DFT results

Sc6AlSn (P4/mmm, #123), antimony-on-tin substitution (SbSn), 1-in-4 replacement; HSE06 (remark: doubtful: it includes the strain energy of another functional's geometry); substitution energy -0.19 eV
ZrTiSi2O8 (Cm, #8), niobium-on-titanium substitution (NbTi), 1-in-4 replacement; PBEsol; substitution energy 1.93 eV
delafossite PtCoO2, silver-on-platinum substitution (AgPt), 1-in-7 replacement; HSE06 (remark: doubtful: it includes the strain energy of another functional's geometry); substitution energy 1.15 eV
Fe4PtNi3 (P4/mmm, #123), palladium-on-nickel substitution (PdNi) (site 1 of 3), 1-in-12 replacement; PBEsol; substitution energy 0.17 eV
Al6BP7 (R3m, #160), arsenic-on-phosphorus substitution (AsP) (site 4 of 7), 1-in-21 replacement; LDA (remark: doubtful: it includes the strain energy of another functional's geometry); substitution energy 0.40 eV
D022 niobium trialuminide, tin-on-aluminum substitution (SnAl) (site 2 of 2), 1-in-27 replacement; MS-B86bl (remark: doubtful: it includes the strain energy of another functional's geometry); substitution energy 0.84 eV
2H-TaSe2 (P63/mmc), Sr substituting for Ta, 1 in 8; r2SCAN (remark: doubtful: it includes the strain energy of another functional's geometry); substitution energy 1.51 eV
In3Ga3SSe5, zinc-on-gallium substitution (ZnGa) (next to 1 In, 2 S and 1 Se) in a sheet, 1-in-9 replacement; BEEF-vdW (remark: doubtful: it includes the strain energy of another functional's geometry); substitution energy 0.64 eV
L21 MnCo2Si, gallium-on-silicon substitution (GaSi), 1-in-8 replacement; r2SCAN+rVV10; substitution energy 0.94 eV
orthorhombic SrCuO2, hafnium-on-copper substitution (HfCu), 1-in-8 replacement; PBEsol; substitution energy -4.78 eV
Pd8AuZn2 (Immm, #71), nickel-on-zinc substitution (NiZn), 1-in-6 replacement; PET-OMat-S (machine-learned potential); substitution energy 1.57 eV
Si4C (C2, #5), bismuth-on-silicon substitution (BiSi) (site 4 of 5), 1-in-32 replacement; r2SCAN+D4+SOC; substitution energy 2.64 eV